Simulation summary

formula & space group & functional & average volume per atom [Å^3/atom] \\
\hline
monoclinic CuNb & P2/m & DFT (PBEsol) & 14.5 \\
trigonal Sn₂Sc₆N & P3̄m1 & DFT (PBEsol) & 19.4 \\